reaction CHCHCCHCHCHCC* + O* → CHCHCCCHCHCC* + OH* on the Rh(100) surface | optB88-vdW//rev-vdW-DF2 (remark: the same calculation in rev-vdW-DF2 missed its lab check) | ETS − EIS, with the reactants adsorbed separately as the initial state 1.40 eV
the reaction Ir(EtCp)(cod)* + O* → Ir(cyclo[CH2CH2CHCHCH2CHCHCH])(EtCp)* + OH* on Ir(100), cod: 1,5-cyclooctadiene | RPBE//rev-vdW-DF2 | ETS − EIS, with the reactants adsorbed separately as the initial state 1.32 eV
reaction Ru(hfac)2(CO)2* + O* → Ru(hfac)2(CO)* + CO2* on Ru(0001), hfac: hexafluoroacetylacetonate | rev-vdW-DF2 (remark: this method missed its lab check; a lower path, on which other bonds change too, may exist) | ETS − EIS, with the reactants adsorbed separately as the initial state 1.94 eV
step Ni(C2H5)Cl* + H* → NiCl* + C2H6* on Ni2Al3(10-11) with Al termination | r2SCAN+rVV10//rev-vdW-DF2 (remark: the same calculation in rev-vdW-DF2 missed its lab check; the saddle is only one stage's, and another may be higher; DFT didn't follow the whole path) | ETS − EIS, with the reactants adsorbed separately as the initial state 0.99 eV